{"compound": "GaSe", "space_group": "C2/m", "system": "sheet, 1 layer", "method": "rev-vdW-DF2", "cleavage energy [J/m2]": 0.26}
{"compound": "monoclinic CaMg₄NbO₆", "space_group": "C2/m", "method": "r²SCAN", "formation energy [eV/atom]": -2.61}
{"compound": "tetragonal Al₅N₄P", "space_group": "I4̄m2", "system": "neutral vacancy on the P sublattice (V_P), 50-atom cell", "method": "GGA-PBEsol", "density of states within about 0.4 eV of the Fermi level [states/eV per atom]": 0.123}
{"compound": "tetragonal Nb₅Mo₄Co (110)", "space_group": "P4/mmm", "system": "9.0 Å film", "method": "HSE", "density of states within about 0.2 eV of the Fermi level [states/eV per atom]": 0.585, "spin polarisation near the Fermi level [%]": -5.91, "largest spin moment on one atom [μB]": 1.949}